First-principles data

* MoV4, (0001)-cut slab, about 9 Å thick ({111} on the underlying cubic axes), with Nb for the outermost V: HSEsol work function 3.23 eV
* mixed-valence perovskite AuCsBr3: PET-MAD-S 1.6 (machine-learned potential) average volume per atom 34.8 Å^3/atom
* Ca5Ag4Zn in P4/mmm, (101) surface, 14.3 Å film: BEEF-vdW (remark: doubtful: it includes the strain energy of another functional's geometry) surface energy γ 0.79 J m⁻²
* tetragonal Sn2Ru in I4/mcm, Os_Ru, 12.5% Os: PBEsol+DMFT maximum dynamically screened moment of a d shell in the paramagnetic state 0.129 μB, maximum equal-time d-shell moment 1.455 μB
* tetragonal Ti3CN2 in P4/nmm: MACE-MPA-0 (machine-learned potential) E_form -1.49 eV per atom
* tetragonal Pd6MoMg in P4/mmm: HISS density of states within about 0.4 eV of the Fermi energy 0.238 states/eV per atom
* orthorhombic AlB2PAs2 in Imm2, (1 0 0) surface plane, 5.3 Å film: r2SCAN calculated band-gap energy 0.00 eV
* Ta2Co3Sn, (10-10) film, about 13 Å thick (on the ordered crystal's own axes), with Fe for the outermost Co: PBEsol (remark: doubtful) avg. NN distance r_NN 2.457 Å, vertical distance between the top and bottom atoms 12.05 Å, d_NN between a substituted site and the rest of the film 2.531 Å